Calculated properties

Within WC, PVO4 (I-4) is found to have a magnetic moment of 0.3 μB per atom.
CoPt2Cu (Pmmm) was studied in DFT-r2SCAN, where its density of electronic states g(E) within roughly 0.4 eV on either side of the Fermi level equals 0.600 states/eV per atom, its spin polarisation in the vicinity of the Fermi level equals -39.47 % and its largest local magnetic moment (spin contribution) equals 2.181 Bohr magnetons.
the Ag-In compound AgIn2 (P-3m1, trigonal) was studied in MACE-MPA-0 (machine-learned potential), where its E_form equals 0.0 eV/atom.
The point defect Cd_Sb in SbBr3 (R-3, rhombohedral) (substituted fraction x = 1/8) was studied in PET-OMat-S+D3(BJ) (machine-learned potential), where its substitution energy E_sub equals -0.3 eV.
The neutral point defect Vac_Zn in Li-Zn compound LiZn (P4/mmm, tetragonal) (32-atom simulation cell, Zn-rich chemical potentials) was studied in PET-OMAD-S (machine-learned potential), where its ΔEf equals 0.6 eV.
Within DFT-PBEsol, the point defect Sb_Te (next to 6 Sn) in PbSn4SeTe4 (I4/mmm, tetragonal) (x_Sb = 12.5%) is found to have a computed E_LUMO − E_HOMO of 0.000 eV.
Within RPBE, the point defect Ga_Pd in fcc Pd (substituted fraction x = 1/27) (remark: doubtful) is found to have a density of electronic states g(E) within roughly 0.4 eV on either side of the Fermi level of 1.411 states/eV per atom.
In the lab, In (I4/mmm) shows a mean surface energy of 0.674 J/m² (high temperature, near melting point). Within DFT-PBE, the In (001) surface (I4/mmm, tetragonal) (slab thickness = 4.6 Å) is found to have a surface energy per unit area of 0.4 J/m^2.
Within DFT-PBEsol, a neutral Ga vacancy (site 2 of 2) in Ag3Li3Ga2 (P-6m2) (24-atom cell) is found to have an average outward movement of the atoms coordinating the defect site of -0.004 Å and a maximum change in position of a host atom of 0.119 Å.
Within DFT (LDA), the point defect Zr_Ta in Ti-Ta-Co compound TiTaCo6 (P4/mmm, tetragonal) (substituted fraction x = 1/4) is found to have a substitution energy E_sub of 0.5 eV.
Within DFT-r2SCAN, the (10-11) surface plane of Sn4As3 (tin arsenide) (R-3m, rhombohedral) (slab thickness = 7.0 Å) is found to have a WF of 4.4 eV.
Within rev-vdW-DF2, the neutral point defect Pd_Ta in Ta2PdS6 (tantalum palladium sulfide) (C2/m, monoclinic) (27-atom supercell, referenced to the pure elements) (remark: doubtful: it includes the strain energy of another functional's geometry) is found to have a ΔEf of 4.5 eV.
The (010) surface plane of Al2GaAs3 (aluminum gallium arsenide) (Imm2, orthorhombic) (slab thickness = 6.1 Å) was studied in HSE06@PBE, where its computed band-gap energy equals 1.0 eV.
Within DFT (LDA), SrRu2As2 (strontium ruthenium arsenide) (I4/mmm, tetragonal) is found to have a density of electronic states g(E) within roughly 0.2 eV on either side of the Fermi level of 0.345 states/eV per atom.
Within DFT-r2SCAN, a neutral Sn vacancy in SnGe5 (P3m1) (24-atom cell) is found to have a density of electronic states g(E) within roughly 0.4 eV on either side of the Fermi level of 0.218 states/eV per atom.
Within DFT-PBE, a sheet of Sn2SiGeSe4S4 is found to have an ionization energy of 6.1 eV.